At the HSE06 level, MnRu₄Sn₃ (space group I4/mmm) shows a theoretical band gap E_g of 0.00 eV. At the r²SCAN level, InAl₄AsPSb₃ (space group P1) (P1 ordered phase, 80% dissimilar pairs) shows a total energy with respect to the Cm-ordered phase of -0.616 meV/atom. According to PBEsol, Ce₂PdIn₈ (space group P4/mmm) has a cell volume per atom of 23.7 Å³ per atom. According to revPBE0, Zn₇BeSe₇Te (space group P3m1) has a theoretical band gap E_g of 2.22 eV.